First-principles data

Within PBEsol+DMFT, W substituting for V in TaNb2VN4 [P-6m2] (1 in 4) is found to have a largest lasting magnetic moment of any d shell in the paramagnetic regime of 0.087 μB and a largest instantaneous d-shell moment m_inst of 1.686 μB.
Within r²SCAN+D3(BJ), S_O in cubic perovskite SrSiO₃ (1 in 24) is found to have a substitution energy E_sub of 5.71 eV.
The (010) face of monoclinic Cd₄HgS₄Se [Cm] (6.2 Å film) was studied in r²SCAN+rVV10, where its surface formation energy equals 0.54 J m⁻².
A (100) film of HfPtPd2 (about 10 Å thick ({110} on the underlying tetragonal axes), with Ni for the outermost Pd) was studied in r2SCAN, where its work function Φ equals 4.14 eV.
Within r²SCAN+SOC, the (11-20) surface of HfZrB4 [P6/mmm] (6.3 Å film) is found to have a calculated Eg of 0.00 eV.
Within r2SCAN, the (110) surface of MgNi2Sb [Fm-3m] (8.6 Å film) is found to have a work function Φ of 4.03 eV.
Within r2SCAN, monoclinic FrRbK₂Br₂Cl₂ [P2/m] is found to have a θD from the mean sound velocity of 147.8 K.
Within PBEsol, V_Sb× (site 2 of 3) in monoclinic In₂PSb [Pm] (24-atom cell) is found to have a calculated energy separation between the highest filled and lowest empty states of 0.000 eV.